| Formula | Symmetry | System | Method | Remark | Result |
|---|---|---|---|---|---|
| amorphous In-Ga-Zn-O (In:Ga:Zn = 4:2:3) | - | O atom (neighbours Ga at 1.90 Å (which has 3 O), In at 2.07 Å (5 O), In at 2.33 Å (6 O), In at 2.40 Å (5 O); 2.42 Å from the defect) at an O vacancy (charge 0; the missing O was bonded to 2 In and 1 Ga; nearest metals Ga at 1.6 Å, In at 1.8 Å, In at 1.9 Å, In at 3.1 Å and Ga at 3.3 Å) | LAK ΔSCF on r²SCAN geometries | not checked against measurements; a learned potential made the glass | O 1s BE shift vs. mean O BE of the defect-free film 0.33 eV |
| a-HfO₂ on monolayer WS₂ | - | O atom (bonded to 1 H at 0.96 Å and 2 Hf at 2.12 to 2.18 Å; 1.2 Å into the amorphous HfO2 from the interface) in a stack | HSE06 ΔSCF on HSE06+D3(BJ) geometries | atoms' shifts narrowly missed their lab check; one small model of the interface | O 1s CLS vs. mean BE inside a-HfO₂ 1.58 eV |
| amorphous In-Ga-Zn-O (In:Ga:Zn = 2:2:1) | - | O atom (neighbours Ga at 1.80 Å (which has 4 O), Zn at 1.96 Å (4 O), In at 2.16 Å (6 O); H at 2.27 Å; 2.28 Å from the defect) at interstitial H (charge -1; as H on metal; nearest metals In at 1.8 Å, In at 2.0 Å, Ga at 2.8 Å, In at 3.1 Å and Zn at 3.2 Å) | r²SCAN ΔSCF | not checked against measurements; a learned potential made the glass; usually not the lowest form at this charge; without the cell's charged background, about 0.2 eV higher per unit of positive charge | O 1s BE shift vs. mean O BE of the defect-free film -0.28 eV |
| amorphous SiO2 with 4.1 OH per nm² | - | O atom (in C7H9O2Si; bonded to C and Si) of the adsorbed product of the step O-SiPh(OMe)2* + H2O → O-SiPh(OH)(OMe)* + MeOH (earlier: SiPh(OMe)3 binds at O-H and loses OMe as MeOH), coverage 0.69 per nm² | PBEsol ΔSCF on r²SCAN+rVV10 geometries | not checked against measurements; one small patch, and a learned potential made the glass; the surface is metastable, as it has a lower form; the product may have lower forms | core-level O 1s binding-energy shift (relative to O bonded to C and Si in gaseous SiPh(OMe)3) 0.36 eV |
| orthorhombic Hf0.5Zr0.5O2(100) on amorphous SiO2 | - | O atom (bonded to 2 Hf at 1.99 to 2.54 Å and 1 Zr at 2.04 Å; 2.7 Å from the defect's centre; 3.1 Å into the orthorhombic Hf0.5Zr0.5O2 from the interface) at an O vacancy (charge -2; 5.7 Å into the orthorhombic Hf0.5Zr0.5O2 from the interface) in a stack | r²SCAN ΔSCF on HSE06 geometries | atoms' shifts narrowly missed their lab check; one small model of the interface; the alloy is an ordered stand-in | O 1s binding energy shift with respect to the same atom without the defect -0.30 eV |
| amorphous InGaZnO4 (cooled at 3 K/ps) | - | O atom (neighbours Zn at 2.00 Å (which has 4 O), In at 2.02 Å (5 O), In at 2.11 Å (6 O); 2.62 Å from the defect) at an O vacancy holding two H (charge 0; as two H on metals; the missing O was bonded to 2 In and 1 Ga; nearest metals Ga at 1.9 Å, In at 2.0 Å, In at 2.5 Å, Zn at 3.1 Å and Ga at 3.4 Å) | LAK ΔSCF on r²SCAN geometries | not checked against measurements; a learned potential made the glass | O 1s BE shift vs. mean O BE of the defect-free film -0.68 eV |
| amorphous In-Ga-Zn-O (In:Ga:Zn = 5:1:3) | - | O atom (neighbours Zn at 1.92 Å (which has 4 O), In at 2.04 Å (6 O), In at 2.06 Å (6 O)), defect-free, quenched sample 4 | r²SCAN ΔSCF | not checked against measurements; a learned potential made the glass | O 1s BE shift vs. mean O BE of the defect-free film -0.32 eV |
| hydroxylated α-Al₂O₃(0001) slab carrying 15.3 bridging OH groups per square nanometer of surface | - | O atom (in C2H7OSi; bonded to H and Si; accepting an H bond from O, donating an H bond to O) of the adsorbed product of the step O-SiMe2(NMe2)* + H2O → O-SiMe2(OH)* + HNMe2 (earlier: SiMe2(NMe2)2 binds at O-H and loses NMe2 as HNMe2), coverage 0.73 per nm² | PBEsol ΔSCF on r²SCAN+rVV10 geometries | not checked against measurements; the product may have lower forms | E_B(O 1s) − E_B(O 1s of O bonded to 2 H in gas-phase H₂O) -3.79 eV |
| amorphous In-Ga-Zn-O (In:Ga:Zn = 1:2:1) | - | O atom (of those within 4 Å) whose 1s level changes most at an O vacancy holding two H (charge 0) | r²SCAN ΔSCF | not checked against measurements; a learned potential made the glass; some sites include a lasting rearrangement of the glass | ΔE_B(O 1s) relative to the O average in the defect-free film (mean of 4 sites) -0.51 eV; O 1s BE shift vs. the defect-free film's O mean (lowest of 4 sites) -0.78 eV; O 1s binding energy minus its mean over O atoms in the defect-free film, highest of 4 sites -0.03 eV; 1σ width of the O 1s core-level shift (CLS) distribution for 4 sites 0.35 eV |
| Ru(0001), with a quarter layer of O in hcp hollows (2×2) | - | O atom (bonded to Ru, and to 2 Ru of the surface) of intact adsorbed RuO4, coverage 0.99 per nm² | r²SCAN ΔSCF on r²SCAN+rVV10 geometries | not checked against measurements; partly dissociated, with a bond stretched by over 18%; at best metastable, as a reacted form is lower | chemical shift of the oxygen 1s binding energy relative to oxygen bonded to ruthenium in RuO₄ vapour, corrected by adding the work function of the adsorbate-free surface -4.22 eV; ΔBE_initial(O 1s) vs. O bonded to Ru in RuO₄(g), with Φ of the adsorbate-free surface added -0.85 eV; O 1s final-state shift (screening part only) vs. Ru-bonded O in RuO₄(g), after adding the adsorbate-free surface work function -3.37 eV |
| SiO₂/4H-SiC structure with polar interfaces | - | O atom (bonded to 1 C at 1.47 Å and 1 Si at 1.64 Å with an angle of 115°; bonded to the added C; 0.8 Å into the amorphous SiO2 from the interface at the Si face (0001) of 4H-SiC) at interstitial C (charge 0; 1.0 Å into the amorphous SiO2 from the interface at the Si face (0001) of 4H-SiC) in a stack | HSE06 ΔSCF | atoms' shifts narrowly missed their lab check; one small model of the interface; a bond of the stack has broken | O 1s binding energy shift with respect to the same atom without the defect -0.39 eV |
| Al₂O₃ on (0001)-oriented GaN | - | O atom (bonded to 3 Al at 1.68 to 1.98 Å; 2.6 Å from the defect's centre; 2.9 Å into the amorphous Al2O3 from the interface at the Ga face (0001) of GaN) at an O vacancy (charge +2; 4.8 Å into the amorphous Al2O3 from the interface at the Ga face (0001) of GaN) in a stack | r²SCAN ΔSCF on HSE06 geometries | atoms' shifts narrowly missed their lab check; one small model of the interface; the glass has partly ordered; includes a wider rearrangement of the stack; not converged with the cell's size | oxygen 1s binding energy minus its average over the interior of the amorphous Al₂O₃ lacking the defect 0.65 eV |
| Si₀.₅Ge₀.₅(100) surface with OH bound to the Si atom and H to the Ge atom of each dimer, on alternating sides of the row | - | O atom (in O2; bonded to O, and to Si of the surface; one of 2 alike) of reacted O2 (inserted into a surface Si-Si bond), coverage 0.82 per nm² | PBEsol ΔSCF on r²SCAN+rVV10 geometries | not checked against measurements; one random arrangement of the alloy; other products may be lower; less sure, as electrons probably drifted into a level that the hole pulls down | E_B(O 1s) − E_B(O 1s of O bonded to 2 H in gas-phase H₂O) -3.87 eV |
| uncovered (110) face of molybdenum | - | O atom (bonded to C, and to 2 Mo of the surface; one of 2 alike) of intact adsorbed Mo(CO)6, coverage 0.89 per nm² | r²SCAN ΔSCF on r²SCAN+rVV10 geometries | not checked against measurements; partly dissociated, with a bond stretched by over 18% | O 1s binding energy plus the adsorbate-free surface's work function, minus the 1s binding energy of O bonded to C in gaseous hexacarbonylmolybdenum -4.00 eV; initial-state part of the O 1s shift (relative to O bonded to C in gaseous hexacarbonylmolybdenum, after adding the adsorbate-free surface's work function) -0.94 eV; final-state (screening) part of the O 1s shift (relative to O bonded to C in gaseous hexacarbonylmolybdenum, after adding the adsorbate-free surface's work function) -3.06 eV |
| hydroxylated (001) surface of anatase TiO₂ with 4.7 terminal OH groups per nm² | - | O atom (in C6H15O3Ti; bonded to C and Ti, and to Ti of the surface) of the adsorbed product of the step O-Ti(OiPr)3* + H2O → O-Ti(OH)(OiPr)2* + iPrOH (earlier: Ti(OiPr)4 binds at O-H and loses OiPr as iPrOH), coverage 0.78 per nm² | PBEsol ΔSCF on r²SCAN+rVV10 geometries | not checked against measurements; the real surface's full reconstruction is left out; the product may have lower forms | core-level O 1s binding-energy shift (relative to O bonded to C and Ti in gaseous Ti(OiPr)4) 0.15 eV |
| α-quartz GeO₂ | P3₁21, trigonal | vacancy on the O sublattice, charge +2, atom: O with 3 Ge at 1.87 to 1.93 Å, 1.9 Å from the defect | PBEsol ΔSCF on r²SCAN geometries | such values missed their lab check | O 1s core-level shift relative to the perfect crystal 2.37 eV |
| monoclinic HfO₂(001) slab supported on non-crystalline SiO₂ | - | O atom (bonded to 1 Si at 1.65 Å and 2 Hf at 2.11 to 2.44 Å; 1.5 Å from the defect's centre; 0.3 Å into the monoclinic HfO2 from the interface) at an O vacancy (charge +2; 1.8 Å into the monoclinic HfO2 from the interface) in a stack | HSE06 ΔSCF | atoms' shifts narrowly missed their lab check; one small model of the interface; atoms move off their sites | ΔBE of O 1s (reference: mean line inside monoclinic HfO₂, defect absent) 1.71 eV |
| fully H-covered Si(110) (one terminal H per top Si) | - | O atom (in C5H9O2; bonded to H and C; donating an H bond to O) of reacted acetylacetone (enol) (turned into C5H9O2 (with H from the slab, on Si)), coverage 0.80 per nm² | HSE06 ΔSCF on r²SCAN+rVV10 geometries | not checked against measurements; other products may be lower | core-level O 1s binding-energy shift (relative to O bonded to H and C in gaseous Hacac) -0.94 eV |
| monoclinic ZrO₂(1̄11) hydroxylated to 4.5 bridged OH groups/nm² | - | O atom (in C2F3O2; bonded to C; accepting 2 H bonds from O) of reacted CF3COOH (split into C2F3O2 (on Zr) and H (on O)), coverage 0.75 per nm² | HSE06 ΔSCF on r²SCAN+rVV10 geometries | not checked against measurements; other products may be lower | ΔE_B(O 1s) relative to C-bonded O in CF₃COOH gas -2.40 eV |
| amorphous InZnO_x (In/Zn = 1/1) | - | O atom (neighbours Zn at 1.98 Å (which has 4 O), In at 2.14 Å (5 O), In at 2.15 Å (5 O), In at 2.22 Å (5 O); 2.43 Å from the defect) at an O vacancy holding one H (charge +1; as H on metal; the missing O was bonded to 4 In; nearest metals In at 2.1 Å, In at 2.1 Å, In at 2.4 Å, In at 2.5 Å and In at 3.6 Å) | HSE06 ΔSCF on r²SCAN geometries | not checked against measurements; a learned potential made the glass; without the cell's charged background, about 0.2 eV higher per unit of positive charge | O 1s BE shift vs. mean O BE of the defect-free film 0.09 eV |
| a-Si₃N₄ with 4.3 NH₂/nm² and 4.3 NH/nm² | - | O atom (in C9H10O2Ru; bonded to C) of reacted RuCpEt(CO)2 (inserted into a surface Si-N bond), coverage 0.86 per nm² | r²SCAN ΔSCF on r²SCAN+rVV10 geometries | not checked against measurements; one small patch, and a learned potential made the glass; the surface is metastable, as it has a lower form; other products may be lower | core-level O 1s binding-energy shift (relative to O bonded to C in gaseous RuCpEt(CO)2) -2.52 eV; initial-state part of the O 1s shift (relative to O bonded to C in gaseous RuCpEt(CO)2) -1.47 eV; final-state (screening) part of the O 1s shift (relative to O bonded to C in gaseous RuCpEt(CO)2) -1.05 eV |
| HfO₂/SiO₂ on strained Si₀.₇₅Ge₀.₂₅(001) with the in-plane lattice constant of Si | - | O atom (bonded to 2 Si at 1.61 to 1.64 Å with an angle of 139°; 3.5 Å from the defect's centre; 0.8 Å into the amorphous SiO2 from the Si0.75Ge0.25/SiO2 interface at the channel's lower face) at a Si dangling bond (backed by two Ge and one Si) (charge 0; spin moment 1 μB; 0.6 Å into the Si0.75Ge0.25 from the Si0.75Ge0.25/SiO2 interface at the channel's lower face) in a stack | r²SCAN ΔSCF on HSE06 geometries | atoms' shifts narrowly missed their lab check; one small model of the interface; the alloy is an ordered stand-in; the mean of any spin-split line | O 1s core-level shift relative to the mean binding energy inside the defect-free amorphous SiO₂ on the channel's upper face -0.80 eV |
| amorphous In-Ga-Zn-O (In:Ga:Zn = 3:2:1) | - | O atom (of a hydroxyl; neighbours In at 2.15 Å (which has 6 O), In at 2.19 Å (5 O), Zn at 2.42 Å (5 O); H at 0.985 Å; 0.98 Å from the defect) at interstitial H (charge +1; as a hydroxyl; nearest metals In at 2.4 Å, In at 2.6 Å, Ga at 2.6 Å, Ga at 2.6 Å and Zn at 2.7 Å) | r²SCAN ΔSCF | a learned potential made the glass; without the cell's charged background, about 0.2 eV higher per unit of positive charge | O 1s BE shift vs. mean O BE of the defect-free film 1.13 eV |
| amorphous InZnO_x (In/Zn = 5/1) | - | O atom (neighbours Zn at 2.01 Å (which has 4 O), In at 2.09 Å (6 O), In at 2.13 Å (6 O), In at 2.35 Å (6 O)), defect-free, quenched sample 1 | LAK ΔSCF on r²SCAN geometries | not checked against measurements; a learned potential made the glass | O 1s BE shift vs. mean O BE of the defect-free film 0.09 eV |